DFT results

Fe₆Al₂B [P6̄2m, #189] by r2SCAN → density of states within about 0.4 eV of the Fermi level 0.493 states/eV per atom, spin polarisation near the Fermi level -52.41 %, largest spin moment on one atom 2.666 μB
V₅RuGa₂ [P4̄m2, #115], Fe_V center (site 1 of 2), sublattice concentration 1/20 by r2SCAN → density of states within about 0.4 eV of the Fermi level 0.842 states/eV per atom
Hf2Ir2Co2ZnIn [P-4m2] by r2SCAN → density of states within about 0.4 eV of the Fermi level 0.358 states/eV per atom, spin polarisation near the Fermi level 28.51 %, largest spin moment on one atom 1.127 μB
V₆Pd₃Ni₂Ag [C2/m, #12] by HSE06 → density of states within about 0.4 eV of the Fermi level 0.609 states/eV per atom, energy of mixing from V2PdAg and V2PdNi in the P4/mmm structure 15.27 meV/atom